First-principles data

TiSi₂(001) (C54, bare) vs. SiO₂ (amorphous, 4.1 OH/nm²), initial uptake of MoCl5 after the inhibitor trimethoxy(propyl)silane (100 Pa; a full layer wherever it stays), precursor at 10 Pa by transition-state theory on optB88-vdW//r²SCAN+rVV10 (no better than guessing on published processes) (remark: r2SCAN+rVV10 missed its lab check on sticking probabilities; first steps on ideal surfaces, not a film's selectivity; one patch of a glass that a learned potential made; the slab has a lower form; this approach missed its lab check on selectivity; uptake on SiO2 may be too low; uptake on TiSi2(001) is rough) -> log10 of the uptake rate on TiSi2(001) over that on SiO2 (250 °C) 21.3, log10 of the uptake rate on TiSi2(001) over that on SiO2 (400 °C) 17.6, log10 of the uptake rate on TiSi2(001) over that on SiO2 (550 °C) 1.0